Calculated properties

Formula; Space group; System; Method; Remark; Result
bixbyite diindium trioxide; #206; Cu atom occupying an In lattice site, charge +1, spin 3/2, on the In site with 6 O at a mean 2.18 Å, about C1 symmetry, nucleus: Cu with 6 O at 1.99 to 2.08 Å, part of the defect and with the most spin; HSE06; "not checked against measurements; the ground state is unsure"; "quadrupole coupling eQVzz/h of ⁶³Cu 6.30 MHz; field-gradient asymmetry η 0.86"
zinc monoxide (ZnO); -; Mn atom occupying a Zn lattice site, minimum-energy configuration at every charge state; r2SCAN; not checked against measurements; "lowest principal value of the elastic dipole (positive if it expands the crystal) (charge +2, Fermi level at the valence band top) 2.7 eV; middle principal value of the elastic dipole (positive if it expands the crystal) (charge +2, Fermi level at the valence band top) 4.8 eV; highest principal value of the elastic dipole (positive if it expands the crystal) (charge +2, Fermi level at the valence band top) 8.5 eV"
gas-phase dissociation InMe(nBu) → InMe + nBu; -; -; r²SCAN-D4//ωB97X-D3(BJ); not checked against measurements; bond dissociation energy at 0 K 0.89 eV
hexagonal 2H-MoSe2 (P63/mmc) with Mo sites 2% occupied by Re (3.2×10²⁰ dopants/cm³); -; bulk layered structure, periodically repeated neutral impurities, r2SCAN+rVV10 lattice of the pure host, spin-orbit coupling not included; TASK on r²SCAN+rVV10 geometries; "not checked against measurements; its carriers are neither clearly free nor bound"; "calculated mean energy of the majority-spin impurity band in the gap (above the valence band edge) 1.17 eV; calculated bottom of the majority-spin impurity band in the gap (above the valence band edge) 1.11 eV; calculated top of the majority-spin impurity band in the gap (above the valence band edge) 1.22 eV; filling of the majority-spin impurity band in the gap 68 %; share on Re of the majority-spin impurity band in the gap 22 %; share on Re's neighbors of the majority-spin impurity band in the gap 6 %"
alpha-quartz silicon(IV) oxide; #154; N atom occupying an O lattice site paired with a P atom occupying a Si lattice site, charge +1, spin 1/2, about C1 symmetry, nucleus: O with 1 P at 1.53 Å and 1 Si at 1.67 Å, 2.52 Å from the atom with the most spin; DD-PBE0 on HSE06 geometries; -; "isotropic ¹⁷O hyperfine coupling a -17.5 MHz; axial ¹⁷O hyperfine coupling b (A∥ = a + 2b) -6.55 MHz; quadrupole coupling eQVzz/h of ¹⁷O -7.44 MHz; net spin on the atom (in its Voronoi cell) 0.033 electrons"
SiO2 on the polar planes of SiC (4H polytype); -; "C atom (bonded to 1 C at 1.38 Å and 2 Si at 1.84 to 1.87 Å; bonded to the added C; 3.3 Å into the 4H-SiC from the interface at the C face (000-1) of 4H-SiC) at interstitial C (charge 0; 2.4 Å into the 4H-SiC from the interface at the C face (000-1) of 4H-SiC) in a stack"; HSE06; one small model of the interface; intrinsic-atomic-orbital (IAO) charge of C (ground state) -0.68 e
clean (100) facet of the cubic polymorph of TaN (distorted structure); -; "surface Ta atom (bonded to 5 N, and to 2 C of the adsorbate; 0.6 Å below the adsorbate-free surface's top heavy atom; one of 2 alike) beside intact adsorbed pyridine, surface coverage 0.65 nm⁻²"; r²SCAN ΔSCF on r²SCAN+rVV10 geometries; "its lab check passed, but had no case like this; the thin slab distorts; the surface is metastable, as it has a lower form; the slab is probably too thin, so it may be 0.4 eV off"; "core-level Ta 4f7/2 binding-energy shift (relative to the substrate's own line) -0.11 eV; initial-state part of the Ta 4f7/2 shift (relative to the substrate's own line) -0.18 eV; final-state (screening) part of the Ta 4f7/2 shift (relative to the substrate's own line) 0.07 eV"
gas-phase reaction CH3CH2OH + Si(NH2)(OSiH3)3 → NH3 + Si(OSiH3)3(OCH2CH3); -; "second reactant: a molecular model of an amino group on oxide; surface modeled: silicon oxynitride"; ωB97X-D3(BJ); -; "H-N distance (new bond in the first product) 1.01 Å; H-N Mayer bond order (new bond in the first product) 1.00; Si-O distance (new bond in the second product) 1.63 Å; Si-O Mayer bond order (new bond in the second product) 1.22; Hirshfeld charge on the Si at the reaction site in the second product 0.60 e"